Calculations on Ba2O6TiZr (P4/mmm, no. 123) (pressurized to 8 GPa) with rigid-ion Morse (force field) yield a volume of 13.2 Å³ per atom. With HSE06, we obtain for rock-salt GaN a computed band gap of 1.61 eV. Experimentally, GaN (wurtzite, P63mc) has a band gap of 3.45 eV (298 K). Calculations on SSe2Y2 (P-6m2, no. 187) with SCAN yield a formation energy of -1.99 eV per atom. With PBE, we obtain for AlSi3Ti4 (Pm, no. 6) a density of states within about 0.2 eV of the Fermi level of 0.530 states/eV per atom. With PET-OMAD-S (machine-learned potential), we obtain for As4Ca2GeTi (I-4, no. 82) a volume of 24.6 Å³ per atom. With PBE, we obtain for Ta2VC3 (I4/mmm) (-0.75% biaxial strain in the (001) plane) a density of states within about 0.2 eV of the Fermi level of 0.384 states/eV per atom, an energy relative to the unstrained cell of 2.940 meV/atom and a mean in-plane stress, positive in tension of -6.254 GPa. With WC, we obtain for ordered Sc0.5Al0.5N (P4/mmm, no. 123) (+2% (001) biaxial strain) a volume of 10.2 Å³ per atom. Calculations on an atomically thin sheet of GaS with PET-OMAD-S (machine-learned potential) yield a formation energy of -0.66 eV per atom. With PBE, we obtain for CdScGaC2 (P-4m2) a formation energy of 0.83 eV per atom. With SevenNet-l3i5 (machine-learned potential), we obtain for CrHfF6 (Fm-3m) (remark: without LO-TO splitting) a highest zone-center phonon frequency of 634 cm⁻¹. Calculations on Al2AsGa2P3 (Fmm2, no. 42) with GW (G0W0@PBE) yield a computed smallest direct gap of 2.241 eV. Calculations on Mo2N3Zr (P-3m1, no. 164) (+1% (0001) biaxial strain) with PET-MAD-S 1.6 (machine-learned potential) yield a volume of 10.8 Å³ per atom. With MACE-MPA-0 (machine-learned potential), we obtain for Be3HgS3Se (P3m1, no. 156) a shear modulus (Hill average) of 36.36 GPa, a Young's modulus (Hill average) of 93.73 GPa, an elastic constant C11 of 111.2 GPa, an elastic constant C12 of 43.12 GPa, an elastic constant C13 of 48.44 GPa and an elastic constant C33 of 181.5 GPa. Calculations on Co4HfSi4Zr (C2/m, no. 12) (-1.6% (001) biaxial strain) with PBEsol yield a lattice constant a of 10.11 Å, a lattice constant b of 3.645 Å, a lattice constant c of 7.481 Å, a density of 7.958 g/cm³, a mean distance to the nearest neighbour of 2.328 Å and a shortest distance from Hf to its first shell of neighbours of 2.836 Å. Calculations on GeO8Zr3 (Pmmm, no. 47) with r²SCAN yield a mean electron effective mass of 1.00 electron masses. Calculations on an atomically thin sheet of As5BiSe2Te7 with PBEsol yield a mean electron effective mass of 0.09 electron masses.